Simulation summary

Within HSE06-D3(BJ) on r2SCAN+rVV10 geometries, a 2 QL α-In2Se3 film (octahedral sides out, tetrahedral sides in) sheared from AcBbA BcCaB to AcBbA CaAbC stacking order (P = 8 GPa along the layer normal, ABC notation starting at the bottom, uppercase for anion sites) (remark: not checked against measurements; a layer's own planes slip at some shifts, so it may keep its form only by symmetry; the stacking is a saddle in r2SCAN+rVV10 once the layers' own planes may shear; rough at this method's coarser settings) is found to have a change in the electrostatic potential step (vacuum above minus below) of -20.9 mV and a switchable 2D polarization (half the magnitude of the change in the vertical dipole per area) of 0.092 pC/m.